| compound | space group | system | theory | remark | result |
|---|---|---|---|---|---|
| Ti2Co3Ag2 | R3m | - | r2SCAN | doubtful: two programs disagree under PBEsol | spin polarization ratio near the Fermi energy -8.30 % |
| XeC2O4F2 | C2/m | -3% biaxial strain in the (100) plane | rVV10 | doubtful | directional harmonic mean hole mass ⟨1/mh*⟩⁻¹ 3.703 m₀ |
| Cu4Ge2TeSSe4 | Cm | - | r2SCAN+D3(BJ) | - | calculated band gap 0.2 eV |
| Sn3Ge2Si7 | P3m1 | (11-20) biaxial strain, ε = -1% | MACE-MPA-0 (machine-learned potential) | - | mean atomic volume 24 Å^3/atom |
| CoPtAs | F-43m | - | PBEsol | - | B0 198 GPa |
| CsRbV2N4 | F-43m | (001) biaxial strain, ε = -3.6% | MS-PBEl | - | calculated smallest valence-to-conduction band gap at the same k-point 0.638 eV |
| ordered Sr2.5Ca0.5Cd2 | P4/mmm | - | r2SCAN | - | mean atomic volume 36 Å^3/atom |
| Mn5Fe | Cm | - | r2SCAN | - | mean atomic volume 10 Å^3/atom |